Crystal	System	Method	Nearest surface Ru distance from adsorbate H [angstrom]	Nearest surface Ru distance from adsorbate C [angstrom]	Nearest surface Al distance from adsorbate O [angstrom]	Nearest surface Al distance from adsorbate C [angstrom]	r_max(Al–C), adsorbate-internal bonds [angstrom]	max. C-C bond length (adsorbate) [angstrom]
Al(CH3CH(CH2)CH3)2(acac) adsorbed on Al/Ru-terminated RuAl(110)	acac: acetylacetonate	rev-vdW-DF2	1.86	2.16	1.91	2.53	1.98	1.55